| Compound | Symmetry | Functional | Remark | ω_max(Γ) [1/cm] |
|---|---|---|---|---|
| Y₃Zr | No. 221 | DFT-r2SCAN | without LO-TO splitting | 149 |
| Heusler Co2FeSn | Fm-3m | HSE12s | without LO-TO splitting | 219 |